{"formula": "cubic MgZrAuIn", "sg": "F-43m", "xc": "r2SCAN", "reflectance at 589 nm [%]": 43.10, "refractive index at 589 nm": 2.971, "extinction coefficient at 589 nm": 2.262, "refractive index at 193 nm": 1.302, "extinction coefficient at 193 nm": 2.620}